## amorphous InGaZnO₄ quenched at 270 K/ps, Zn atom (bonded to 4 O; 2.83 Å from the defect) at an O vacancy holding one H (charge +1; as H on metal; the missing O was bonded to 2 In and 2 Zn; nearest metals In at 1.9 Å, In at 2.4 Å, Zn at 2.8 Å, Zn at 2.8 Å and Zn at 3.0 Å)
HSE06 on r²SCAN geometries results
remark: such values missed their lab check; a learned potential made the glass; the sign means little, as η is near 1
⁶⁷Zn quadrupolar coupling constant C_Q: 8.8 MHz